BiY0.25Sc0.75O3/KTaO3 heterostructure on NdScO3(001) / a dielectric-dependent hybrid + SOC / hole barrier from the first layer into the second: 0.693 eV / theoretical first layer's gap: 3.585 eV / theoretical second layer's gap: 3.717 eV